With r2SCAN, we obtain for the (100) surface of TiVCo₂Si₂ [Pmn2₁] (5.4 Å slab) a N(E) within ~0.2 eV of EF of 0.942 states/eV per atom. Calculations on the (001) surface of MnP-type NiSi [Pnma] (14.0 Å slab) with PBEsol yield a N(E) within ~0.2 eV of EF of 0.407 states/eV per atom.